Task: estimate the GGA-PBEsol result for Al3GaO6 (R32).
Answer: total-energy difference E − E(ordered R3) 6.807 meV per atom